Computed values

When monoclinic Cd2Mn3O8 [C2/m, monoclinic] (temperature: 300, mass of: Cd, mass: 300.0) is calculated with Boltzmann equation in r2SCAN+U, with Cd's mass set to 300 (remark: without scattering by spins), the lattice thermal conductivity along the b axis at 300 K (BTE, r2SCAN+U) with the atomic mass of one element modified is 7.91 W m⁻¹ K⁻¹ and the κ_L along c at 300 K (r2SCAN+U BTE, modified mass for one element) is 9.96 W m⁻¹ K⁻¹.
When the (132) surface of Ti6CrCo5 [Cmmm] is calculated with r2SCAN, the specific surface energy is 2.26 J m⁻².
We ran Meep, on r2SCAN with the gap of HSE06 on triclinic K2Te3O7 [P-1, triclinic] and found that its wire-grid extinction ratio (ER) at λ = 193 nm is 27.8 dB and its 193 nm transmittance as a wire-grid polarizer is 32 %.
When rhombohedral La5S4Br [R-3m, rhombohedral] is calculated with r2SCAN, the first peak position above the first inflection point is 2.6 eV.
We ran r2SCAN+rVV10 on monoclinic AgCdAlTe3 [Cm, monoclinic] and found that its rigidity modulus is 15 GPa and its elastic modulus is 40 GPa.
We ran r2SCAN+U on the (10-14) surface of 9R-BaMnO3 [R-3m] and found that its specific surface energy is 1.08 J m⁻².
When rhombohedral Ca2Zr7O16 [R-3, rhombohedral] is calculated with r2SCAN, the lattice thermal conductivity along the a axis at 300 K from the Boltzmann transport equation with r2SCAN is 4.72 W m⁻¹ K⁻¹, the lattice contribution to the thermal conductivity along b at 300 K (Boltzmann transport, r2SCAN meta-GGA) is 4.72 W m⁻¹ K⁻¹, the lattice thermal conductivity along the c axis at 300 K (BTE, r2SCAN) is 4.54 W m⁻¹ K⁻¹, the MFP below which phonons contribute 50% of κ_lat at 300 K (r²SCAN, BTE) is 30.9 nm, the r2SCAN-BTE orientationally averaged lattice thermal conductivity at 300 K in the isotopically pure limit is 4.67 W m⁻¹ K⁻¹ and the four-phonon (4ph) share of scattering among the phonons responsible for heat transport at 300 K from the Peierls–Boltzmann equation in r2SCAN is 5.8 %.
When monoclinic LaBiO4 [C2/c, monoclinic] is calculated with HSE06, the magnetic moment is 0.00 Bohr magnetons per atom.